First-principles data

We ran HSEsol on Hf substituting for Sn in NbV2Sn2S10 in P-3m1 (1 in 6) and found that its net magnetic moment of the simulation cell (spin only) is 6.189 Bohr magnetons and its largest single-site spin moment (m_max) is 1.186 Bohr magnetons.
When the (100) NaLiSeO4 surface in #82 (5.3 Å thin film) is calculated with HSEsol, the theoretical band gap E_g is 6.19 eV.